compound	method	remark	reactant Cr-P distance to the leaving group [angstrom]	total Wiberg-Mayer bond order to the leaving ligand	k$_{rel}$ (relaxed force constant) of the bond undergoing dissociation [N/m]	total Bader charge of the departing ligand in the reactant complex [e]	electronic dissociation energy with fragments kept at their geometries in the reactant [kJ/mol]
gas-phase reaction Cr(PF3)3 → Cr(PF3)2 + PF3	PBE0-D3(BJ)	a ground state's spin is unsure	2.303	0.64	121	-0.19	125